DFT results

Q: What does r2SCAN with HSE06 band edges give for Al replacing Zn in trigonal barium zincate (BaZnO2) in P3_121, No. 152 (optimal growth conditions for forming the defect) (remark: further charges may be stable)?
A: The E_form at the VBM (q = -1) is 5.61 eV.

Task: estimate the HSE06+SOC result for valence-band holes in monoclinic La3Si3Cl2 in C2/m, No. 12.
Answer: Seebeck coefficient at 600 K and a carrier concentration of 1e+18 cm⁻³ -10 μV K⁻¹, Seebeck coefficient at 600 K and a carrier concentration of 1e+19 cm⁻³ -10 μV K⁻¹, Seebeck coefficient at 600 K and a carrier concentration of 1e+20 cm⁻³ -10 μV K⁻¹ and Seebeck coefficient at 600 K and a carrier concentration of 1e+21 cm⁻³ -19 μV K⁻¹

Q: What does r2SCAN+SOC give for tetragonal Fe2Co5SiB2 in P4/mbm, No. 127?
A: The anisotropy constant K is -0.32 MJ/m³ and the anisotropy energy E_ani is -0.028 meV per magnetic atom.

Task: estimate the r2SCAN result for tetragonal In8Bi in I4/mmm, No. 139.
Answer: distance to the convex hull 73 meV/atom

Task: estimate the r2SCAN+rVV10 result for the Mössbauer signal from 189Os nuclei in orthorhombic Cs4Os2OCl10 in Pbca, No. 61.
Answer: e²qQ for Os 7.48 mm/s, main component Vzz of the EFG tensor at Os 10.5 ×10²¹ V/m² and (Vxx − Vyy)/Vzz at the Os site 0.29

Task: estimate the r2SCAN+U+rVV10 result for triclinic Rb6Co3Cl14 in P1, No. 1.
Answer: per-atom electron population of the occupied Rb(4p) states 6.0, Rb 4p-band center vs. VBM (occupied states) -8.90 eV, per-atom electron population of the occupied Co(3d) states 7.0, Co 3d-band center vs. VBM (occupied states) -4.21 eV, per-atom electron population of the occupied Cl(3p) states 5.6 and Cl 3p-band center vs. VBM (occupied states) -1.78 eV

Task: estimate the r2SCAN with HSE06 band edges result for Ni on Hf's site in tetragonal SrHfO3 in I4/mcm (remark: further charges may be stable; The perfect crystal gains by a distortion that a defect or a carrier set off in another calculation, so it is probably unstable at 0 K, and these numbers are for the undistorted form).
Answer: (3+/2+) defect level above the top of the valence band 0.68 eV, (2+/0) defect level above the top of the valence band 0.86 eV, (2+/0) defect level below the bottom of the conduction band 4.87 eV, acceptor ionization energy (0/1−) 2.02 eV and (0/1−) defect level below the bottom of the conduction band 3.70 eV

Q: What does HSE06+SOC give for valence-band holes in tetragonal Ba6Hf5S16 in I4/mmm, No. 139?
A: The peak relaxation-time-normalized power factor at 300 K is 14 ×10¹⁰ W/(m K² s), the peak relaxation-time-normalized power factor at 600 K is 26 ×10¹⁰ W/(m K² s) and the peak relaxation-time-normalized power factor at 900 K is 39 ×10¹⁰ W/(m K² s).

Q: What does r2SCAN+SOC give for SrCo2GeN in Cmcm?
A: The anisotropy constant K is 0.073 MJ/m³ and the anisotropy energy E_ani is 0.017 meV per magnetic atom.

Q: What does r2SCAN give for the Mössbauer signal from 193Ir nuclei in orthorhombic CrRh2Ir in Ama2, No. 40?
A: The Mössbauer quadrupole splitting of iridium is 0.50 mm/s, the main component Vzz of the EFG tensor at Ir is 2.97 ×10²¹ V/m² and the (Vxx − Vyy)/Vzz at the Ir site is 0.74.

Q: What does r2SCAN+rVV10 give for MgCd4Te5 in I-4m2?
A: The mean Mg on-site force constant is 80 N/m, the mean Cd on-site force constant is 77 N/m and the mean Te on-site force constant is 102 N/m.

Task: estimate the r2SCAN result for hexagonal La6PtSn2 in P-62m, No. 189.
Answer: main component Vzz of the EFG tensor at Pt 21.1 ×10²¹ V/m² and (Vxx − Vyy)/Vzz at the Pt site 0.23